First-principles data

* ordered MoS0.5Se1.5, two-dimensional crystal, uniaxial Δa/a0 = +1.5%, with a the shortest lattice vector: vdW-DF-cx (remark: doubtful) ionization energy 5.4 eV
* TiNbRu4Al2 (P4/mmm): LAK (remark: doubtful: it includes the strain energy of another functional's geometry) formation energy -0.8 eV per atom
* V2WNbO8 (P2/m), -1% [100] uniaxial strain: GGA-PBE density of states within about 0.4 eV of the Fermi level 0.502 states/eV per atom, spin polarisation near the Fermi level 69.78 %, largest spin moment on one atom 1.645 μB, energy relative to the unstrained cell 0.555 meV/atom, uniaxial stress, positive in tension -1.447 GPa
* BeTe2 (Pa-3): PET-OMat-S+D3(BJ) (machine-learned potential) bulk modulus 59 GPa
* ordered GaTe0.5S0.5 (Ima2), (001)-plane biaxial strain: +0.75%: GGA-PBE longest distance from S to its first shell of neighbours 2.338 Å, strain normal to the (001) plane -1.388 %
* TiAl3-type Ga3Ta: TPSS calculated band gap 0.0 eV
* Zr4ZnAlC2 (P-6m2): PET-OMat-S (machine-learned potential) elastic constant C44 51.36 GPa
* Cu3SSe2 (P4/nmm): r²SCAN (remark: doubtful: it includes the strain energy of another functional's geometry) formation energy -0.1 eV per atom
* Nb3N2O3 (Cmc2_1): SCAN (remark: doubtful: it includes the strain energy of another functional's geometry) formation energy -2.0 eV per atom
* ordered Ba0.5Sr0.5MnO3 (P6_3/mmc): HSEsol (remark: not the ground state) largest spin moment on one atom 2.931 μB
* YOs2Si2 (I4/mmm): revTPSS volume 16 Å³ per atom
* TiTa2Nb5C4 (P3m1): GGA-PBEsol density of states within about 0.4 eV of the Fermi level 0.523 states/eV per atom
* Na2Si2O5 (disodium disilicate) (I4_1/a): HSEsol calculated band gap 5.7 eV
* HfWMnBaO6 (F-43m): GGA-PBE density of states within about 0.2 eV of the Fermi level 0.472 states/eV per atom, spin polarisation near the Fermi level -21.39 %, largest spin moment on one atom 3.906 μB
* WTe2 (tungsten telluride) (Pmn2_1), -2% [010] uniaxial strain: PBE+D3(BJ) volume 25 Å³ per atom
* TaZnNdPbO6 (F-43m), P = 5 GPa: GGA-PBE lattice constant a 7.983 Å, density 9.056 g/cm³, mean distance to the nearest neighbour 2.144 Å, shortest distance from O to its first shell of neighbours 1.968 Å, longest distance from O to its first shell of neighbours 2.024 Å, change in volume -3.058 %